Calculated properties

ScNaP2S6 [Fdd2], calculated at 300 K
functional: r²SCAN
median speed (heat carriers along the worst direction): 1.3 km/s
median lifetime (heat carriers along the worst direction): 7.2 ps

Sr3FeScO6 [R-3c], at 300 K
functional: r²SCAN+U
median speed (heat carriers along the worst direction): 2.6 km/s
median lifetime (heat carriers along the worst direction): 8.7 ps

Ga3AlSe4 [P63mc], at 600 K
functional: r²SCAN+rVV10
median speed (heat carriers along the best direction): 1.8 km/s
median lifetime (heat carriers along the best direction): 19 ps

silver hafnium fluoride (Ag2HfF6) [P-62m], calculated at 300 K
functional: r²SCAN
median speed (heat carriers along the best direction): 2.2 km/s
median lifetime (heat carriers along the best direction): 0.69 ps

MoO5P [P4/n], calculated at 300 K
functional: r²SCAN+U+rVV10
median speed (heat carriers along the worst direction): 2.1 km/s
median lifetime (heat carriers along the worst direction): 11 ps

tin selenide (SnSe) [I4/m], calculated at 300 K
functional: r²SCAN+rVV10
median speed (heat carriers along the best direction): 1.8 km/s
median lifetime (heat carriers along the best direction): 8.7 ps

CaHBr [P4/nmm], calculated at 600 K
functional: r²SCAN+rVV10
median speed (heat carriers along the worst direction): 1.1 km/s
median lifetime (heat carriers along the worst direction): 2.6 ps

barium copper hafnium sulfide (Ba2Cu2HfS5) [C2/m], calculated at 300 K
functional: r²SCAN
median speed (heat carriers along the worst direction): 1.4 km/s
median lifetime (heat carriers along the worst direction): 12 ps

lanthanum magnesium tantalum nitride (LaMg2TaN4) [Pmn21], calculated at 600 K
functional: r²SCAN
median speed (heat carriers along the best direction): 2.5 km/s
median lifetime (heat carriers along the best direction): 12 ps

SrSnS3 [Pnma], at 300 K
functional: r²SCAN
median speed (heat carriers along the worst direction): 1.6 km/s
median lifetime (heat carriers along the worst direction): 9.4 ps

molybdenum oxide (MoO3) [P63/m], calculated at 600 K
functional: r²SCAN
median speed (heat carriers along the best direction): 3.1 km/s
median lifetime (heat carriers along the best direction): 1.4 ps

SrCaMgBi2 [Cmc21], at 300 K
functional: r²SCAN+rVV10
median speed (heat carriers along the best direction): 1.6 km/s
median lifetime (heat carriers along the best direction): 16 ps

W6PCl17 [C2], calculated at 300 K
functional: r²SCAN+U+rVV10
median speed (heat carriers along the worst direction): 0.90 km/s
median lifetime (heat carriers along the worst direction): 21 ps

scandium gallium sulfide (ScGaS3) [Pnma], calculated at 600 K
functional: r²SCAN
median speed (heat carriers along the best direction): 2.2 km/s
median lifetime (heat carriers along the best direction): 11 ps

TbOCl [P4/nmm], at 300 K
functional: r²SCAN
median speed (heat carriers along the worst direction): 1.2 km/s
median lifetime (heat carriers along the worst direction): 6.5 ps

scandium vanadium oxide (ScV2O6) [Cm], calculated at 300 K
functional: r²SCAN+U
median speed (heat carriers along the best direction): 2.6 km/s
median lifetime (heat carriers along the best direction): 1.2 ps

strontium copper oxide (SrCu2O3) [Cmmm], calculated at 300 K
functional: r²SCAN
median speed (heat carriers along the worst direction): 2.0 km/s
median lifetime (heat carriers along the worst direction): 6.9 ps